Computed values

At the PET-OMAD-S (machine-learned potential) level, Hf$_2$CN$_4$ (space group P$\bar{3}$m1, #164) shows a formation energy of -1.24 eV/atom.

According to PBEsol, the Au-In-Al compound Au$_5$InAl$_4$ (space group P4/mmm, #123) has a formation energy of -0.26 eV/atom.

According to r2SCAN, LaTiNiAs2 (space group I-4m2) has a formation energy of -1.05 eV/atom.

According to SevenNet-0 (machine-learned potential), Y$_2$ZrO$_5$ (yttrium zirconium oxide) (space group Cmcm, #63) has a formation energy of -3.41 eV/atom.